Task: estimate the r2SCAN result for a GeSi2N4(010) slab [No. 11] (4.4 Å slab).
Answer: ionization energy 6.10 eV

Task: estimate the PBEsol result for the (10-10) surface of Ga3PAs2 [P63mc] (3.4 Å film).
Answer: ionization energy 5.32 eV

Task: estimate the PBE result for the (11-20) surface of NaAgClBr [R3m] (8.1 Å film).
Answer: electron affinity 3.16 eV

Task: estimate the PBEsol result for a (110)-oriented film of columbium carbide (film thickness ~13 Å).
Answer: lattice constant a 3.145 Å, lattice constant b 4.448 Å, mean distance to the nearest neighbour 2.169 Å and height between the outermost atoms 10.99 Å

Task: estimate the PBEsol result for FePdAs2Se2 [No. 4].
Answer: volume 16.7 Å³ per atom

Task: estimate the rev-vdW-DF2 result for Pb substituting for Sb (site 2 of 2) in hexagonal GeSb4Te7 [P-3m1] (1 in 12).
Answer: substitution energy -0.30 eV

Task: estimate the PBE result for a neutral Pt antisite on the Si site in TiPtSi [No. 62] (24-atom host supercell, chemical potentials taken from the elemental phases) (remark: doubtful: it includes the strain energy of another functional's geometry).
Answer: formation energy 2.15 eV

Task: estimate the PBE0 result for Cl at the O position (next to 1 Mg and 3 Zn) in ordered Mg0.5Cd0.25Zn0.25O [No. 156] (25% Cl-doped).
Answer: theoretical widest gap near the Fermi level 1.213 eV and theoretical gap between filled and empty levels 0.000 eV

Q: What does LDA give for P substituting for C in LaB5C [P4mm] (1 in 4) (remark: doubtful: it includes the strain energy of another functional's geometry)?
A: The substitution energy is 2.04 eV.

Task: estimate the PBE result for the (001) surface of LaNiSi2 [Cmcm] (4.1 Å film).
Answer: mean distance to the nearest neighbour 2.497 Å, distance between the film's outermost nuclei 2.252 Å and shortest distance between two atoms 2.277 Å

Task: estimate the PBE result for a HfSnS4(110) slab [No. 74] (10.3 Å slab).
Answer: ionization energy 6.23 eV

Task: estimate the SevenNet-l3i5 (machine-learned potential) result for Rb2PdTe2 [No. 71].
Answer: formation energy -0.83 eV per atom